Formula & Space group & System & Theory & Remark & Hole effective mass (harmonic mean over directions) [m0] \\
\hline
C2H8MgN2O4S2 & P21/c & at 8 GPa & rVV10 & doubtful & 3.150 \\
Cs$_{3}$FO$_{4}$S & P$\bar{4}$3m & - & MGGAC & doubtful & 3.459 \\